DFT results

[r2SCAN] KCuMnSe2S [Cmcm]: principal component of the electric field gradient at the selenium site = -12.7 ×10²¹ V/m², selenium electric field gradient (EFG) asymmetry parameter = 0.35, principal component of the electric field gradient at the sulfur site = 7.86 ×10²¹ V/m², sulfur electric field gradient (EFG) asymmetry parameter = 0.74, magnitude of C_Q(S) = 13.2 MHz, max. NQR freq. (S) = 7.17 MHz
[r2SCAN + spin-orbit coupling] Cs2Li2CdCl6 [C2/m]: E_g (r2SCAN+SOC) = 4.51 eV